Y₃SiGeF (P4̄m2, tetragonal), SL with (m, n) = (2, 2) / PET-MAD-S 1.6 (machine-learned potential) / stiffness matrix element C44 13.77 GPa